First-principles data

LaOBr/ZrNBr heterobilayer by r2SCAN+rVV10 with HSE06 band edges (remark: this method failed a lab check: barrier for holes) => hole barrier from the lower sheet into the upper 0.900 eV
cubic LaN(100) on top of cubic SrTiO3(110), lattice match 2 by r2SCAN+rVV10 => work of separation 0.761 J/m², shortest distance across 2.49 Å, interface dipole -0.971 eV
Bi5La3Mg in P6_3/mcm, (11-20) surface plane by r2SCAN+rVV10 => surface energy 0.73 J/m2
P4/nmm PbBrF(001) on Pnma LaAsTe(101) by r2SCAN+rVV10 with HSE06 band edges => valence offset (film less substrate) -2.96 eV, conduction offset (film less substrate) -0.150 eV
orthorhombic GeSe(100)/orthorhombic InSbS3(001) heterojunction by r2SCAN+rVV10 with HSE06 band edges => valence offset (film less substrate) 1.62 eV, conduction offset (film less substrate) 0.801 eV
hexagonal AlB2(10-12) on top of tetragonal Cu2HgSiTe4(001) by r2SCAN+rVV10 (remark: this method failed a lab check: work of separation) => work of separation 1.03 J/m²
PbI2/In2Se3-oct heterobilayer by r2SCAN+rVV10 => binding energy 10.1 meV/Å², spacing 3.59 Å, interface dipole -0.103 eV
orthorhombic AlTaO4(001)/tetragonal InPS4(100) heterojunction by r2SCAN+rVV10 with HSE06 band edges => valence offset (film less substrate) -1.60 eV, conduction offset (film less substrate) -0.0870 eV
Fm-3m RbH(110) on Cmcm Al2TiO5(010) by r2SCAN+rVV10 => work of separation 0.869 J/m², shortest distance across 1.67 Å, interface dipole -2.07 eV
NSb3Sn2Zn2 in C2, (001) surface plane by r2SCAN => surface energy 0.37 J/m2
Rh(111)/β-gallia-type Ga2O3(010) stack by r2SCAN+rVV10 => spacing 1.87 Å
hexagonal NbSi2(0001) on top of trigonal CaO2H2(0001) by r2SCAN+rVV10 (remark: this method failed a lab check: work of separation) => work of separation 0.511 J/m²
hexagonal WC(10-10) on top of rhombohedral BaNiF6(11-20) by r2SCAN+rVV10 => shortest distance across 1.44 Å, interface dipole -1.56 eV
α-BaCu2Se2(101)/rhombohedral Bi2Se3(0001) heterojunction by r2SCAN+rVV10 with HSE06 band edges => valence offset (film less substrate) 0.734 eV, conduction offset (film less substrate) 2.20 eV
cubic NiAl(110) on top of rhombohedral Ga7Te10(01-12) by r2SCAN+rVV10 (remark: this method failed a lab check: work of separation) => work of separation 1.31 J/m²
tetragonal Ba2ZnN2(001) on top of cubic CdS(100) by r2SCAN+rVV10 => work of separation 1.19 J/m², shortest distance across 2.16 Å, interface dipole -2.48 eV